MS-PBEl gives Mn₂CoSn [F4̄3m] (+2% (111) biaxial strain, out-of-plane dimension fixed) a density of states within about 0.2 eV of the Fermi level of 0.431 states/eV per atom, a mean Fermi velocity of 4.478 10⁵ m/s, an energy relative to the unstrained cell of 6.972 meV/atom and a mean in-plane stress, positive in tension of 4.892 GPa. DFT-LDA predicts that CsH₂As [C2] has a mean electron effective mass of 0.40 electron masses. r2SCAN meta-GGA gives wurtzite-stannite Cu₂CdSiSe₄ (uniaxial strain ∥ [100]: +2%, transverse dimensions constant) a lowest optical phonon at the zone centre (negative if imaginary) of 41.57 cm⁻¹. HSE06 hybrid DFT predicts that TiNbGeC [P6₃mc] has a volume of 13.6 Å³ per atom. mBEEF predicts that ZrTe2S [P21/m] has a calculated band gap of 0.00 eV. G0W0+BSE gives BaHfSb₂O₈ [C2/m] (constrained to the BaHfAs₂O₈ lattice) a binding energy of the lowest direct exciton of 1.048 eV, an energy of the lowest bright exciton of 3.655 eV and a refractive index at 589 nm with excitons of 1.901. PET-MAD-S 1.6 (machine-learned potential) predicts that ordered Ga₀.₆Al₀.₄P₀.₈As₀.₂ [R3m] has an elastic constant C44 of 40.69 GPa, a Poisson's ratio (Hill average) of 0.246, a Vickers hardness (empirical estimate) of 7.022 GPa, a longitudinal speed of sound in a polycrystal of 6.122 km/s, a transverse speed of sound in a polycrystal of 3.553 km/s and an elastic Debye temperature of 426.7 K. SevenNet-0 (machine-learned potential) predicts that Mg₂TeO₅ [Cmcm] (remark: without LO-TO splitting) has a highest zone-center phonon frequency of 813 cm⁻¹. r2SCAN meta-GGA gives CsBeAs [C2/m] (remark: doubtful) a hole mass (harmonic mean over directions) of 0.395 m_e. HSE06 hybrid DFT predicts that RuCuAl4 [R-3m] has a formation energy of -0.31 eV per atom. r2SCAN meta-GGA predicts that SrLaO₄ [Cm] (+2.25% (100) biaxial strain, out-of-plane dimension fixed) has a lowest optical phonon at the zone centre (negative if imaginary) of 97.90 cm⁻¹. GGA-PBEsol predicts that CuAlCl₄ [I4̄] has a lowest optical phonon at the zone centre (negative if imaginary) of 58.23 cm⁻¹. PET-OMat-S (machine-learned potential) predicts that ordered YScSe₁.₅S₀.₅ [Pm] (remark: without LO-TO splitting) has a highest zone-center phonon frequency of 321 cm⁻¹. N12 gives MoAlSi [P3₂12] (constrained to the TaAlSi lattice) a calculated band gap of 0.00 eV. MACE-MPA-0+D3(BJ) (machine-learned potential) predicts that SrCa2O3 [P-3m1] has a formation energy of -3.14 eV per atom. DFT-LDA gives IrPdSi [F4̄3m] a density of states within about 0.2 eV of the Fermi level of 0.356 states/eV per atom and a mean Fermi velocity of 8.454 10⁵ m/s. GGA-PBEsol predicts that MgCdHg3S5 [R3m] (-4.5% biaxial strain in the (10-10) plane) has a volume of 23.6 Å³ per atom. HSE06 hybrid DFT predicts that ordered MgS₀.₈Te₀.₂ [I4̄m2] (biaxial ε∥ = -2%, (001) plane) has a calculated band gap of 2.35 eV. WC gives CsRbTe [F4̄3m] a shear modulus (Hill average) of 5.11 GPa, a Young's modulus (Hill average) of 13.50 GPa, an elastic constant C11 of 21.26 GPa, an elastic constant C12 of 8.22 GPa and an elastic constant C44 of 4.34 GPa. r2SCAN meta-GGA predicts that ZnAgCl₃ [P3̄1m] (remark: without LO-TO splitting) has a highest zone-center phonon frequency of 270 cm⁻¹. SevenNet-l3i5 (machine-learned potential) gives ordered In₀.₅Al₀.₅P₀.₇₅Sb₀.₂₅ [Cm] a formation energy of -0.34 eV per atom. TASK gives ZrNbSe4 [I-4m2] a density of states within about 0.2 eV of the Fermi level of 0.380 states/eV per atom. PET-OMat-S (machine-learned potential) gives Ga3Al3Sb4As2 [P3m1] an elastic constant C44 of 27.26 GPa, a Poisson's ratio (Hill average) of 0.248, a Vickers hardness (empirical estimate) of 4.652 GPa, a longitudinal speed of sound in a polycrystal of 4.463 km/s, a transverse speed of sound in a polycrystal of 2.585 km/s and an elastic Debye temperature of 281.9 K. rev-vdW-DF2 predicts that CuCd₂AlS₄ [I4̄] has a volume of 22.1 Å³ per atom.